{"compound": "amorphous HfO2 with 6.7 OH per nm², then with OH replaced by Cl at 1.7 per nm²", "system": "recoil ejection of HfCl from the surface, HfCl with its shared ligands kicked outward normal to the surface, its Hf bonded to 6 surface O atoms and its Cl atoms making 1 bonds to surface Hf, Hf 3.57 Å under the uppermost atom, 1.19 nm², 0 K", "method": "r2SCAN", "remark": "a learned potential made the glass", "mean Hf-O bond length between it and the substrate before the kick [Å]": 2.14, "Cl–Hf distance (bond to the surface, before recoil) [Å]": 2.73, "Hf–Cl distance inside the group before the recoil kick [Å]": 2.69, "net Bader charge on the group before the kick [e]": 1.89, "atoms-in-molecules (AIM) charge on the kicked Hf before the impulse [e]": 2.62, "average net atomic charge (Bader) per Hf atom bonded to it before the recoil is applied [e]": 2.61}